Simulation summary

At the PET-OMat-S (machine-learned potential) level, FeCoPd6 in P4/mmm, tetragonal shows a Voigt–Reuss–Hill shear modulus of 63.36 GPa, a Hill-averaged Young's modulus of 165.7 GPa, a C11 of 193.6 GPa, a C12 of 120.3 GPa, a C13 of 117.9 GPa and a C33 of 194.6 GPa.

According to WC, Mn2Al in I4/mmm, tetragonal (+0.5% equibiaxial strain in (110)) has a mean density of states in a window of roughly ±0.2 eV centred on EF of 0.949 states/eV per atom and an average vF of 2.102 10⁵ m/s.

According to GGA-PBEsol, Mo2Ru7Co3 in Pm, monoclinic (shear strain of +6.75% between the [100] and [010] directions) has a magnetization M of 0.03 Bohr magnetons per atom.

According to DFT-LDA, Ru3Si in Fm-3m, cubic has a mean density of states in a window of roughly ±0.2 eV centred on EF of 1.548 states/eV per atom, an average vF of 2.234 10⁵ m/s, a spin polarization ratio near the Fermi energy of 7.93 % and a maximum spin magnetic moment on a single atom of 0.668 Bohr magnetons.

At the r²SCAN level, RhPt2AlGa in Cmmm, orthorhombic (ε_biax = +2.4% in the (100) plane, all other strains zero) shows an average nearest-neighbor distance of 2.589 Å, a d_min(Al–first shell) of 2.579 Å and a first-shell Al bond distance (max.) of 2.626 Å.

At the GGA-PBEsol level, CrAl12 in Im-3 shows a mean density of states in a window of roughly ±0.4 eV centred on EF of 0.401 states/eV per atom, a Voigt–Reuss–Hill shear modulus of 59.70 GPa, a Hill-averaged Young's modulus of 147.9 GPa, a C11 of 174.4 GPa, a C12 of 54.30 GPa and a C44 of 59.45 GPa.

According to r²SCAN, Ti7W5 in Cmmm, orthorhombic has a mean density of states in a window of roughly ±0.4 eV centred on EF of 1.318 states/eV per atom.

At the PBEsol+SOC level, LiNi2 in Imma, orthorhombic shows a mean density of states in a window of roughly ±0.4 eV centred on EF of 1.000 states/eV per atom, a maximum spin magnetic moment on a single atom of 0.418 Bohr magnetons and a maximum absolute m_orb over all atomic sites of 0.040 Bohr magnetons.

At the DFT-LDA level, epsilon-In2S3 (shear strain of +3.6% between the [11-20] and [1-100] directions) (remark: doubtful: the gap is so narrow that the bands may be inverted) shows a hole effective mass mh* harmonically averaged over directions of 0.626 m0.

At the HSE level, TaAu3 in Pmmn, orthorhombic shows a θD from elastic constants of 246.6 K.

According to mBEEF, C4H16Cl6N2Pt in Immm, orthorhombic (uniaxially strained by -1.6% along [100]) has a calculated minimum direct band gap of 2.475 eV.

According to GGA-PBEsol, Nb2MoWO10 in P-4m2, tetragonal has a mean density of states in a window of roughly ±0.4 eV centred on EF of 0.291 states/eV per atom.

According to HSE, Rb3AgH4 in Imm2, orthorhombic has a me* of 0.78 m0.

At the mBJ level, Cs2AlGaC4O12 in P-1, triclinic (uniaxially strained by +2% along [100]) shows a threshold energy for strong absorption (10 per micrometer) of 7.304 eV, an optical reflectance for 589 nm light of 4.684 %, an index of refraction at 589 nm of 1.552, an imaginary part of the refractive index at 589 nm of 0.000, an index of refraction at 193 nm of 1.749 and an imaginary part of the refractive index at 193 nm of 0.003.

At the PET-OMat-S (machine-learned potential) level, Cr2AgN in Pmmn, orthorhombic (remark: not the ground state) shows a Voigt–Reuss–Hill shear modulus of 62.50 GPa, a Hill-averaged Young's modulus of 155.3 GPa, a VRH Poisson's ratio of 0.243, a speed of sound (longitudinal, polycrystalline) of 4.908 km s⁻¹, a transverse sound velocity vt of the polycrystalline aggregate of 2.861 km s⁻¹ and a θD from elastic constants of 409.5 K.

According to r²SCAN, SrCaFeN2 in C2/m (-1.5% uniaxial strain along [100]) has a hole effective mass mh* harmonically averaged over directions of 2.068 m0, a maximum spin magnetic moment on a single atom of 2.821 Bohr magnetons, an energy difference ΔE with respect to the unstrained lattice of 0.556 meV/atom and a uniaxial tensile stress (negative in compression) of -0.529 GPa.

According to r²SCAN, Sr2Ti2Sb2OF2 in I4/mmm, tetragonal (remark: without LO-TO splitting) has a highest-frequency Γ mode without LO–TO splitting of 471 cm⁻¹.

At the r²SCAN+SOC level, LaPdPtGe2 in I-4m2, tetragonal shows a calculated band-gap energy of 0.00 eV.

At the HSE06+D3 level, C6H9NO4S in P21/c, monoclinic (at 2 gigapascals) shows a calculated minimum direct band gap of 4.862 eV.

At the HSE level, Fe2PtNiN in P4/mmm, tetragonal (at 5 gigapascals) shows a magnetization M of 1.29 Bohr magnetons per atom.

According to vdW-DF-C09, RuPtCu2Al2 in Fmm2, orthorhombic (remark: doubtful: it includes the strain energy of another functional's geometry) has a formation enthalpy of -0.06 eV per atom.

According to r²SCAN, TiNiAl4 in P2/c, monoclinic has a calculated band-gap energy of 0.00 eV.

According to GGA-PBEsol, Ti3PbO in Pm-3m, cubic has a magnetization M of 0.42 Bohr magnetons per atom.

At the rev-vdW-DF2 level, Sn3Pb3Se2Te4 in Cm, monoclinic shows a formation enthalpy of -0.40 eV per atom.